DFT results

CuZrP$_2$ (space group P4/nmm), substitutional Mn impurity at the Cu site, 1 out of 8 / r2SCAN meta-GGA / ΔE$_{sub}$: -0.25 eV
chalcopyrite AgAlS2 (space group I-42d), V substituting for Al, 1 in 8 / r2SCAN+D3(BJ)-ATM / ΔE$_{sub}$: 0.92 eV
Hg$_6$SSe$_2$Te$_3$ (space group P1), substitutional Sb impurity at the Te site (site 1 of 3), 1 out of 9 / MS-B86bl (remark: doubtful: it includes the strain energy of another functional's geometry) / ΔE$_{sub}$: 0.83 eV
Sn5TeSe5 (space group P-1), S substituting for Se (site 1 of 3), 1 in 15 / r2SCAN meta-GGA / ΔE$_{sub}$: 0.01 eV
CsMg$_2$Cd$_2$As$_3$ (space group Pmmm), substitutional Al impurity at the Cd site, 1 out of 8 / r2SCAN meta-GGA (remark: doubtful) / ΔE$_{sub}$: 0.22 eV
Zr$_2$WMoS$_8$ (space group Pm), substitutional Nb impurity at the Zr site (site 2 of 2), 1 out of 8 / HSE06+D3(BJ) (remark: doubtful: it includes the strain energy of another functional's geometry) / ΔE$_{sub}$: 0.62 eV
parkerite-type Ni$_3$Bi$_2$Se$_2$, substitutional Al impurity at the Ni site (site 1 of 3), 1 out of 12 / AM05 (remark: doubtful: it includes the strain energy of another functional's geometry) / ΔE$_{sub}$: 0.57 eV
Rb$_2$TeCl$_2$Br$_4$ (space group I4/m), substitutional Al impurity at the Te site, 1 out of 4 / PET-OMat-S (machine-learned potential) / ΔE$_{sub}$: -2.53 eV